Within r²SCAN, the neutral C vacancy (V_C) (site 2 of 5) in MoTiZr3C5 (Cm, #8) (30-atom cell, from the pure elements) is found to have a defect formation energy of 1.1 eV.
Within HSE06, the neutral Se vacancy (V_Se) (site 2 of 2) in ScYSe2 (R3m, #160) (28-atom cell, from the pure elements) (remark: doubtful: it includes the strain energy of another functional's geometry) is found to have a defect formation energy of 4.8 eV.
The neutral Ba vacancy (V_Ba) in Au2SrBa4O8 (I4/mmm, #139) (60-atom cell, from the pure elements) was studied in r2SCAN+D3(BJ)+SOC (remark: doubtful: it includes the strain energy of another functional's geometry), where its defect formation energy equals 5.9 eV.
The neutral Se vacancy (V_Se) (site 1 of 3) in Zn3Se2Te (C222, #21) (24-atom cell, from the pure elements) was studied in AM05 (remark: doubtful: it includes the strain energy of another functional's geometry), where its defect formation energy equals 3.4 eV.
Within r2SCAN+rVV10, the neutral Se vacancy (Vac_Se) (site 5 of 6) in VMo2Se6 (Cm, #8) (27-atom cell, from the pure elements) is found to have a defect formation energy of 2.6 eV.
Within SevenNet-0 (machine-learned potential), the neutral Al vacancy (V_Al) (next to 6 Al and 6 Mo) in Al2Mo3Nb3C4 (P3m1, #156) (48-atom cell, from the pure elements) is found to have a defect formation energy of 2.5 eV.
Within rVV10, the neutral Se vacancy (V_Se) (site 4 of 8) in ordered NbW0.5Mo0.5Se4 (P3m1, #156) (36-atom cell, from the pure elements) is found to have a defect formation energy of 3.3 eV.
Within mBEEF, the neutral S vacancy (V_S) (site 4 of 7) in ordered Cd0.125Zn0.875S0.875Se0.125 (P3m1, #156) (48-atom cell, from the pure elements) (remark: doubtful: it includes the strain energy of another functional's geometry) is found to have a defect formation energy of 4.2 eV.
The neutral In vacancy (V_In) in InRh2Mg (P4/mmm, #123) (32-atom cell, from the pure elements) was studied in TM (remark: doubtful: it includes the strain energy of another functional's geometry), where its defect formation energy equals 4.5 eV.
A neutral O interstitial in CdZn7O8 (P3m1) (48-atom cell, from the pure elements) was studied in GGA-PBEsol, where its defect formation energy equals 1.4 eV.
Within GGA-PBEsol, the neutral Ta vacancy (V_Ta) in CoIrTa4 (P4/mcc, #124) (24-atom cell, from the pure elements) is found to have a defect formation energy of 3.7 eV.
Neutral C at an interstitial site (C_i) in TaSi2 (P3_212, #153) (27-atom cell, Ta-rich) was studied in r²SCAN, where its defect formation energy equals 3.5 eV.
Within PET-OMat-S+D3(BJ) (machine-learned potential), the neutral Zn vacancy (V_Zn) (next to 2 Se and 2 Te) in Zn2Cd4Se5Te (Cm, #8) (36-atom cell, from the pure elements) is found to have a defect formation energy of 2.5 eV.
Within PBEsol+D3(BJ), the neutral Cl vacancy (V_Cl) (site 2 of 3) in Hg2AsCl2 (C2/m, #12) (40-atom cell, from the pure elements) (remark: doubtful: it includes the strain energy of another functional's geometry) is found to have a defect formation energy of 2.3 eV.
Within SevenNet-0 (machine-learned potential), a neutral Al vacancy (next to 4 Ag and 8 Al) in TiAgAl2 (P4mm) (32-atom cell, from the pure elements) is found to have a defect formation energy of 0.7 eV.
Neutral antisite Co on the Nb sublattice (Co_Nb) in CoCr3Nb2 (R-3m, #166) (24-atom cell, from the pure elements) was studied in HSE06 (remark: doubtful: it includes the strain energy of another functional's geometry), where its defect formation energy equals -3.5 eV.
Within HSE06, a neutral Ga vacancy (8-fold site) in BaMg6Ga4 (P-6m2) (33-atom cell, from the pure elements) (remark: doubtful: it includes the strain energy of another functional's geometry) is found to have a defect formation energy of 1.1 eV.
A neutral native Bi interstitial (Bi_i) in Bi3Ca5O12 (P-62m, #189) (40-atom cell, from the pure elements) was studied in PET-MAD-S 1.6 (machine-learned potential), where its defect formation energy equals 0.8 eV.
The neutral N vacancy (V_N) (next to 3 Ti and 3 Zr) in ordered Hf0.25Zr0.25Ti0.5N (R-3m, #166) (32-atom cell, from the pure elements) was studied in GGA-PBEsol, where its defect formation energy equals 3.1 eV.
Within r2SCAN+SOC, the neutral C vacancy (V_C) (next to 3 Hf and 3 Sc) in Sn2HfSc3C2 (P3m1, #156) (32-atom cell, from the pure elements) (remark: doubtful: it includes the strain energy of another functional's geometry) is found to have a defect formation energy of 3.2 eV.
A neutral Te-on-Sn antisite in MgCu2SnTe4 (P-42m) (32-atom cell, from the pure elements) was studied in HSE06 (remark: doubtful: it includes the strain energy of another functional's geometry), where its defect formation energy equals 1.8 eV.
Within PET-OMAD-S (machine-learned potential), neutral antisite Cd on the Pb sublattice (Cd_Pb) in Sn2CdPbTe4 (P2/m, #10) (32-atom cell, from the pure elements) is found to have a defect formation energy of 0.2 eV.
Within HSE06, a neutral Sc vacancy (next to 3 As and 3 S) in Sc6As3SeS2 (C2/m) (36-atom cell, from the pure elements) (remark: doubtful: it includes the strain energy of another functional's geometry) is found to have a defect formation energy of 2.1 eV.
A neutral Nb vacancy (site 1 of 5) in TaNb7AsP7 (P2) (32-atom cell, from the pure elements) was studied in rev-vdW-DF2 (remark: doubtful: it includes the strain energy of another functional's geometry), where its defect formation energy equals 4.5 eV.